First-principles data

DFT (r2SCAN) run on AgLaO6Ti2 (P4/mmm, No. 123) (remark: doubtful) finished: electron effective mass = 0.69 m₀
PET-OMAD-S (machine-learned potential) run on As3GaIn3N (Pm, No. 6) (remark: without LO-TO splitting) finished: maximum zone-center phonon frequency (no LO-TO splitting) = 473 cm-1